the mean of r²SCAN and BEEF-vdW run on oxygen on a monolayer of Zr on Hf on Zr(0001) at +2% strain finished: adsorption energy E_ads of O at 1/4 monolayer = -6.06 eV, perpendicular O vibrational frequency at 1/4 ML = 423 1/cm, ΔE for exchanging the top two layers in the presence of oxygen = -0.016 eV/atom
PET-MAD (a learned potential) run on chemisorbed oxygen on Rh/Re(0001) capped with one monolayer of Re (-1% strain) finished: adsorption energy E_ads of O at 1/4 monolayer = -4.40 eV, differential adsorption energy of oxygen on going from 1/4 to 1/2 monolayer = -4.39 eV, adsorption energy E_ads of the O added between 1/2 and 1 ML = -3.86 eV, perpendicular O vibrational frequency at 1/4 ML = 525 1/cm